* YZnSn2 (P4/nmm), +1% isotropic strain within the (001) plane: LDA density of states N(E) averaged over approximately E_F ± 0.2 eV 0.402 states/eV per atom, elastic strain energy 1.987 meV/atom, half-trace of the in-plane stress tensor (compression negative) 1.465 GPa
* NH4At (Imm2), +2% biaxial strain in (001), no Poisson relaxation: N12 (remark: without LO-TO splitting) maximum zone-center phonon frequency (no LO-TO splitting) 3393 cm^-1
* BeBiO3 (R3): r²SCAN lowest zone-center optical phonon frequency (negative if imaginary) 59.09 cm^-1, ⟨ε_∞⟩ 5.712, directionally averaged long-wavelength refractive index 2.390
* RuTeSe (Pmn2_1): PBEsol+DMFT largest screened d-shell local moment in the paramagnetic phase 0.050 Bohr magnetons, max. instantaneous d moment 1.336 Bohr magnetons
* NaSr2AcTe2Se2 (P2/m): MACE-MPA-0 (machine-learned potential) volume 34.1 Å³ per atom
* Ti5Zr (P-62m): PET-OMAD-S (machine-learned potential) E_form 0.02 eV per atom
* SrCu2O3 (Cmmm): PBEsol (remark: without LO-TO splitting) maximum zone-center phonon frequency (no LO-TO splitting) 609 cm^-1
* TaRh2B4 (Immm), +1.5% uniaxial strain along [001], other dimensions held: r²SCAN mean nearest-neighbour distance 2.034 Å, shortest B–neighbor distance in the first coordination shell 1.830 Å, largest B–ligand distance in the first coordination shell 1.853 Å
* IrCuAl2 (Cmme): r²SCAN E_form -0.72 eV per atom
* PtNi3Ge2Si2 (Amm2): BLYP (remark: doubtful: it includes the strain energy of another functional's geometry) E_form -0.08 eV per atom
* YTiAu2Ge2 (P3m1), on the lattice of YScAu2Ge2: AM05 magnetization M 0.00 μB/atom
* SrCaSc4O8 (F-43m), +2.25% biaxial strain in (110), no Poisson relaxation: HSE06 (remark: without LO-TO splitting) maximum zone-center phonon frequency (no LO-TO splitting) 620 cm^-1
* wurtzite-stannite MgCu2SiS4, -3.6% biaxial strain in (010), no Poisson relaxation: LDA elastic strain energy 31.83 meV/atom, half-trace of the in-plane stress tensor (compression negative) -8.419 GPa
* PbSn4S5 (R-3m): PBEsol volume 24.1 Å³ per atom
* SrAsH (R3m): PBEsol reciprocal of the direction-averaged inverse hole effective mass 0.231 m_0, G_VRH 22.04 GPa, Hill Young's modulus E_H 55.18 GPa, elastic modulus C11 68.71 GPa, elastic modulus C12 24.44 GPa
* antifluorite magnesium silicide, uniaxial strain ∥ [001]: -3.6%, transverse dimensions constant: HSE06 calculated band gap 0.31 eV [measured: unstrained Mg2Si (cubic, Fm-3m): band gap = 0.77 eV]
* Cu2MnSiSe4 (I-42m), +1.6% biaxial strain in the (001) plane: HSE06 (remark: without LO-TO splitting) maximum zone-center phonon frequency (no LO-TO splitting) 410 cm^-1
* LiMgLaPd2 (I-4m2): LDA (VWN) density of states N(E) averaged over approximately E_F ± 0.2 eV 0.488 states/eV per atom
* CuInSSe (Cc): PBEsol B_0 69 GPa
* W2VMo3Cr2 (I4mm): HSE06 E_form 0.22 eV per atom
* Sm2Ag2ZnHgGa4 (C222): PBEsol+SOC density of states N(E) averaged over approximately E_F ± 0.2 eV 2.141 states/eV per atom, maximum site-projected spin moment 5.381 Bohr magnetons, largest magnitude of the atomic orbital moment μ_L 1.992 Bohr magnetons
* Rb2AuF5 (P4/mmm): PBEsol+D3(BJ) (remark: doubtful: it includes the strain energy of another functional's geometry) E_form -1.86 eV per atom
* La4CSeS2 (P2/m): PET-MAD-S 1.6 (machine-learned potential) G_VRH 43.55 GPa, Hill Young's modulus E_H 108.6 GPa, Poisson's ratio (Voigt–Reuss–Hill average) 0.246, longitudinal sound velocity v_l (polycrystalline) 4.706 km s⁻¹, S-wave velocity of the polycrystalline material 2.729 km s⁻¹, elastic Debye temperature θ_D 307.4 K
* β-gallium oxide (C2/m): r²SCAN unit-cell parameter a 12.28 Å, cell parameter along the b axis 3.048 Å, lattice parameter c 5.827 Å, theoretical density 5.877 g/cm³, mean nearest-neighbour distance 1.868 Å, conventional-cell β 103.8 ° [measured: a = 4.982, c = 13.433 Å (298 K, on the paper's own axes), density = 5.88 g/cm³ (beta)]